DFT results

m-hafnium dioxide, Y<sub>Hf</sub>–Li<sub>i</sub> center, most favourable atomic arrangement for each defect charge by r²SCAN (remark: not checked against measurements) → relaxation volume (charge 0) 10.0 Å³, slope of the formation energy with tensile biaxial strain in the (001) plane (charge 0) -180 meV/%, slope of the formation energy with tensile strain under uniaxial stress along [100] (charge 0) -83 meV/%
alpha-quartz silicon(IV) oxide, Ge<sub>Si</sub>–V<sub>O</sub> center, most favourable atomic arrangement for each defect charge by HSE06 (remark: not checked against measurements) → relaxation volume (charge 0) -8.9 Å³, slope of the formation energy with tensile biaxial strain in the (001) plane (charge 0) 33 meV/%, slope of the formation energy with tensile strain under uniaxial stress along [100] (charge 0, minimum over orientations) 2 meV/%, slope of the formation energy with tensile strain under uniaxial stress along [100] (charge 0, maximum over orientations) 41 meV/%
cubic Sc2O3 (space group Ia-3), interstitial P, in the lowest form on its migration path by HSE06 (remark: a rival form or path lies close; not checked against measurements) → relaxation volume (charge -1, Fermi level at the valence band top) 17.9 Å³, relaxation volume (charge -1, Fermi level at the conduction band bottom) 16.6 Å³
alpha-aluminium oxide, Ge<sub>Al</sub>–O<sub>i</sub> center, most favourable atomic arrangement for each defect charge by HSE06 (remark: not checked against measurements) → relaxation volume (charge -3, Fermi level at the valence band top) 24.9 Å³, relaxation volume (charge -3, Fermi level at the conduction band bottom) 0.2 Å³, slope of the formation energy with tensile biaxial strain in the (001) plane (charge -3, Fermi level at the valence band top) -951 meV/%, slope of the formation energy with tensile strain under uniaxial stress along [100] (charge -3, Fermi level at the valence band top, minimum over orientations) -367 meV/%, slope of the formation energy with tensile strain under uniaxial stress along [100] (charge -3, Fermi level at the valence band top, maximum over orientations) -306 meV/%
ZB indium monophosphide, Ru<sub>In</sub> defect, most favourable atomic arrangement for each defect charge by DD-r²SCAN → relaxation volume (charge +1, Fermi level at the valence band top) -15.8 Å³, relaxation volume (charge +1, Fermi level at the conduction band bottom) -1.7 Å³, slope of the formation energy with tensile biaxial strain in the (001) plane (charge +1, Fermi level at the valence band top) 64 meV/%, slope of the formation energy with tensile strain under uniaxial stress along [110] (charge +1, Fermi level at the valence band top) 32 meV/%
wurtzite zinc monoxide (space group P6<sub>3</sub>mc, No. 186), Ag<sub>Zn</sub>–V<sub>O</sub> center, most favourable atomic arrangement for each defect charge by HSEsol (remark: not checked against measurements) → relaxation volume (charge +2, Fermi level at the valence band top) 16.9 Å³, relaxation volume (charge +2, Fermi level at the conduction band bottom) 21.6 Å³, slope of the formation energy with tensile biaxial strain in the (001) plane (charge +2, Fermi level at the valence band top) -273 meV/%, slope of the formation energy with tensile strain under uniaxial stress along [100] (charge +2, Fermi level at the valence band top, minimum over orientations) -112 meV/%, slope of the formation energy with tensile strain under uniaxial stress along [100] (charge +2, Fermi level at the valence band top, maximum over orientations) -56 meV/%
beta-gallia, S<sub>O</sub>–V<sub>O</sub> center, most favourable atomic arrangement for each defect charge by r²SCAN (remark: not checked against measurements) → relaxation volume (charge 0) 6.9 Å³, slope of the formation energy with tensile biaxial strain in the (001) plane (charge 0) -1 meV/%, slope of the formation energy with tensile strain under uniaxial stress along [100] (charge 0) -24 meV/%
hexagonal tungsten monocarbide (WC) (space group P-6m2, No. 187), S<sub>i</sub> defect, other low-energy position, S in place of a host C pushed off-site, S neighbors W ×6 and C ×9, S offset 0.05 Å from the nearest regular C lattice site by r²SCAN (remark: rough, from a coarse k-mesh) → relaxation volume 16.5 Å³
wurtzite GaN (space group P63mc), Cd on Ga's site next to Sn on Ga's site, in its lowest form at each charge by r²SCAN (remark: not checked against measurements) → relaxation volume (charge 0) 15.1 Å³, slope of the formation energy with tensile biaxial strain in the (001) plane (charge 0) -292 meV/%, slope of the formation energy with tensile strain under uniaxial stress along [100] (charge 0, minimum over orientations) -101 meV/%, slope of the formation energy with tensile strain under uniaxial stress along [100] (charge 0, maximum over orientations) -97 meV/%
diamond cubic Si (space group Fd-3m), Te on Si's site next to Zn on Si's site, in its lowest form at each charge by DD-r²SCAN → relaxation volume (charge 0) 13.7 Å³, slope of the formation energy with tensile biaxial strain in the (001) plane (charge 0) -107 meV/%, slope of the formation energy with tensile strain under uniaxial stress along [110] (charge 0, minimum over orientations) -56 meV/%, slope of the formation energy with tensile strain under uniaxial stress along [110] (charge 0, maximum over orientations) -45 meV/%
cubic Y2O3 (space group Ia-3), Ge on Y's site next to a vacancy of Y, in its lowest form at each charge by DD-r²SCAN (remark: not checked against measurements) → relaxation volume (charge -2, Fermi level at the valence band top) 4.3 Å³, relaxation volume (charge -2, Fermi level at the conduction band bottom) -5.1 Å³, slope of the formation energy with tensile biaxial strain in the (001) plane (charge -2, Fermi level at the valence band top, minimum over orientations) -123 meV/%, slope of the formation energy with tensile biaxial strain in the (001) plane (charge -2, Fermi level at the valence band top, maximum over orientations) 17 meV/%, slope of the formation energy with tensile strain under uniaxial stress along [110] (charge -2, Fermi level at the valence band top, minimum over orientations) -145 meV/%, slope of the formation energy with tensile strain under uniaxial stress along [110] (charge -2, Fermi level at the valence band top, maximum over orientations) 103 meV/%
hexagonal La2O3 (space group P-3m1), Hf on La's site next to Sr on La's site, in its lowest form at each charge by HSE06 (remark: not checked against measurements) → relaxation volume (charge -1, Fermi level at the valence band top) 4.0 Å³, relaxation volume (charge -1, Fermi level at the conduction band bottom) 3.1 Å³
monoclinic zirconium oxide, Nb<sub>Zr</sub>–Y<sub>Zr</sub> center, most favourable atomic arrangement for each defect charge by r²SCAN (remark: not checked against measurements) → relaxation volume (charge -1, Fermi level at the valence band top) 4.8 Å³, relaxation volume (charge -1, Fermi level at the conduction band bottom) 4.7 Å³
CuAu-type GaInAs<sub>2</sub>, Fe<sub>Ga</sub> defect, alloy with ordered site occupancies, energetically preferred defect structure taken separately for each charge by DD-r²SCAN (remark: not checked against measurements) → relaxation volume (charge -1, Fermi level at the valence band top) -0.6 Å³, relaxation volume (charge -1, Fermi level at the conduction band bottom) -16.6 Å³, slope of the formation energy with tensile biaxial strain in the (001) plane (charge -1, Fermi level at the valence band top) 14 meV/%, slope of the formation energy with tensile strain under uniaxial stress along [100] of the tetragonal cell (charge -1, Fermi level at the valence band top) 7 meV/%
sinoite (disilicon dinitride oxide), N<sub>O</sub>–H<sub>i</sub> center, most favourable atomic arrangement for each defect charge by DD-r²SCAN (remark: not checked against measurements) → relaxation volume (charge 0) 0.6 Å³, slope of the formation energy with tensile biaxial strain in the (001) plane (charge 0) -36 meV/%, slope of the formation energy with tensile strain under uniaxial stress along [100] (charge 0) -41 meV/%
tetragonal rutile tin(IV) oxide, In<sub>Sn</sub>–Nb<sub>Sn</sub> center, most favourable atomic arrangement for each defect charge by DD-r²SCAN (remark: not checked against measurements) → relaxation volume (charge 0) 2.2 Å³, slope of the formation energy with tensile biaxial strain in the (001) plane (charge 0) -47 meV/%, slope of the formation energy with tensile strain under uniaxial stress along [100] (charge 0) -9 meV/%